DFT results

With r2SCAN+rVV10, we obtain for PbNa3S [R-3m] a density of 3.92 g/cm³, an energy above competing phases of 55 meV/atom, a cohesive energy of 2.73 eV/atom and a states at Fermi level of 0.01 per eV per atom.

With HSE06, we obtain for CrCaSb [Pnma] a calculated least direct gap of 0.59 eV.

Calculations on scandium orthovanadate [P2_1/c] with r2SCAN yield a density of 3.44 g/cm³, an energy above competing phases of 27 meV/atom and a cohesive energy of 6.45 eV/atom. Measurements on ScVO4 (I41/amd) find a density of 3600 kg/m³.

Calculations on Y2Nb2O7 [Fd-3m] with r2SCAN yield a volume of 12.5 Å³/atom.

Calculations on CoMo3S4 [P-1] with PBEsol yield a net magnetic moment of 0.00 μB/atom.

With r2SCAN, we obtain for Mg5La3Ca [P-3m1] a volume of 30.4 Å³/atom.

With r2SCAN+rVV10, we obtain for Sb2Po2Te [C2/m] a density of 7.59 g/cm³, an energy above competing phases of 16 meV/atom and a cohesive energy of 2.65 eV/atom.

With r2SCAN+U, we obtain for NiOs2O6 [P42/mnm] a density of 9.24 g/cm³ and an energy above competing phases of -50 meV/atom.